Computed values

At the BEEF-vdW level, the (110) facet of SrPtO3 (space group Cmcm) (6.1 Å slab) shows a work function of 4.5 eV.
According to HSE12, the (010) facet of Hf3Ti2C2N3 (space group Imm2) (4.5 Å slab) has a work function of 2.2 eV.
According to hybrid DFT (HSE06), the (10-10) facet of Y3Sb2S (space group P-3m1) (10.8 Å slab) has a work function of 3.4 eV.
According to DFT (r2SCAN), the (100) facet of SmCuSb2 (space group P4/nmm) (4.3 Å slab) has a work function of 3.9 eV.
According to rev-vdW-DF2, a (100) film of Mg4PdAl (about 10 Å thick, with Ag for the outermost Mg) has a work function of 4.6 eV.
At the DFT (PBEsol) level, the (110) facet of ordered W0.4Mo0.6 (space group I4/mmm) (8.9 Å slab) shows a work function of 4.8 eV.
According to DFT (r2SCAN), the (100) facet of YPdBC (space group P4/nmm) (11.1 Å slab) has a work function of 3.6 eV.
At the DFT (r2SCAN) level, the (100) facet of La6RuTe5 (space group C2/m) (11.0 Å slab) shows a work function of 2.8 eV.
According to hybrid DFT (HSE06), the (100) facet of MgNi6In5 (space group C2/m) (13.1 Å slab) has a work function of 4.6 eV.
At the DFT (PBEsol) level, the (100) facet of ordered W0.25Mo0.75C (space group Pmn21) (7.2 Å slab) shows a work function of 4.4 eV.
At the v2-sregTM level, a (111) surface slab of TiAl3 (thickness ~9 Å, Rh replacing the outermost Al atoms) shows a work function of 4.4 eV.
At the DFT (PBEsol) level, a (110) film of HfAuCuIn (about 9 Å thick, with Zn for the outermost Cu) shows a work function of 4.4 eV.
According to DFT (PBEsol), the (100) surface of KCuFCl2 (space group I4/mcm) (7.0 Å film) has a work function of 6.5 eV.
According to PBEsol+SOC, the (100) surface of DyMn2Ge2 (space group I4/mmm) (3.9 Å film) has a work function of 4.2 eV.
At the DFT (PBEsol) level, the (100) facet of Ti2Au3 (space group P4/nmm) (10.1 Å slab) shows a work function of 4.2 eV.
At the DFT (r2SCAN) level, the (100) surface of β-MoGe2 (space group I4/mmm) (8.2 Å film) shows a work function of 4.7 eV.
At the DFT (PBEsol) level, the (101) facet of Cr2CoB2 (space group P4/mbm) (6.5 Å slab) (remark: doubtful) shows a work function of 4.4 eV.
At the HSEsol+SOC level, the (110) facet of MgSc3Ir2 (space group P4/mmm) (8.8 Å slab) shows a work function of 3.8 eV.
According to r²SCAN+rVV10, the (101) surface of V5MoMn4 (space group P4/mmm) (11.3 Å film) has a work function of 4.1 eV.
According to v2-sregTM, the (100) facet of HfTiCu (space group P4/nmm) (7.6 Å slab) has a work function of 3.6 eV.
At the hybrid DFT (HSE06) level, the (10-10) facet of TiV2 (space group P63/mmc) (13.0 Å slab) shows a work function of 4.0 eV.
According to DFT (r2SCAN), a (100) surface slab of Ca2Au2Al (thickness t ≈ 15 Å (ordered-cell indices), Cu substitution at the outermost Au sites) has a work function of 2.6 eV.
At the hybrid DFT (HSE06) level, the (001) facet of D0a NbNi3 (9.0 Å slab) shows a work function of 4.3 eV.
At the rSCAN level, the (0001) surface of C40 CrSi2 (space group P6222) (8.4 Å film) shows a work function of 4.3 eV. In experiments on CrSi2 (C40, P6222), the work function is 3.9 eV.
According to BEEF-vdW, the (10-10) facet of TiPd7Cu4 (space group P-3m1) (11.1 Å slab) (remark: doubtful: the cell's symmetry or starting geometry may have kept it from a lower structure) has a work function of 5.0 eV.
At the DFT (r2SCAN) level, the (101) facet of Pt2AgGa2 (space group P4/mbm) (10.5 Å slab) shows a work function of 4.6 eV.
At the hybrid DFT (HSE06) level, the (101) surface of NbRu3Ge2 (space group P4/mmm) (5.7 Å film) shows a work function of 4.3 eV.
According to DFT (PBEsol), the (111) facet of Ba2Sr6Au (space group Fm-3m) (7.0 Å slab) has a work function of 2.6 eV.
According to hybrid DFT (HSE06), a (010) surface slab of TiPd (thickness t ≈ 11 Å (ordered-cell indices), Au substitution at the outermost Pd sites) has a work function of 4.6 eV.
According to r²SCAN+rVV10, the (010) facet of MgNiSi (space group Pnma) (7.9 Å slab) has a work function of 4.4 eV.
At the DFT (PBEsol) level, the (11-20) facet of MnFe2Ni (space group P3m1) (3.7 Å slab) (remark: doubtful: the cells may differ in a second way, such as a distortion that only some of them made, so their differences needn't come from the stated change) shows a work function of 4.1 eV.
According to DFT (PBEsol), the (110) facet of HfZrCSi (space group P4/mmm) (12.5 Å slab) has a work function of 4.6 eV.